First-principles data

compound & space group & functional & electron effective mass [m_e] \\
\hline
ordered Cs$_{1.5}$K$_{0.5}$Se$_{3}$ & Cm, monoclinic & PBE & 0.50 \\